Task: estimate the DFT-r2SCAN result for the bound C–vacancy pair, with the vacancy on the Ta site, in Ta$_4$N$_5$ [I4/m, No. 87] (C coordinated to 1 N, host N in off-lattice positions).
Answer: d$_{min}$(C-N) 1.25 Å, d(C–V_N) with the vacancy at the nearest ideal N site 0.34 Å and off-centre distance of C from the nearest Ta vacancy site 2.4 Å